DFT results

| compound | space group | case | method | electron affinity χ [eV] |
|---|---|---|---|---|
| Sn2BiSb3Te8 | Pm | freestanding sheet, thickness 1 layer | PBE0@PBE | 3.86 |